PbRuTaLi (space group No. 216) / PET-MAD-S 1.6+D3(BJ) (machine-learned potential) (remark: without LO-TO splitting) / highest-frequency Γ mode without LO–TO splitting: 398 cm^-1
Lu3MgN (space group No. 221) / MACE-MPA-0 (machine-learned potential) (remark: without LO-TO splitting) / highest-frequency Γ mode without LO–TO splitting: 330 cm^-1
ZrAuCd2 (space group P4/mmm), on the lattice of ZrAuIn2 / PET-OMat-S (machine-learned potential) (remark: without LO-TO splitting) / highest-frequency Γ mode without LO–TO splitting: 182 cm^-1
KSeO2F (space group P21/m), +1.6% uniaxial strain along [100], other dimensions held / DFT (PBEsol) (remark: without LO-TO splitting) / highest-frequency Γ mode without LO–TO splitting: 879 cm^-1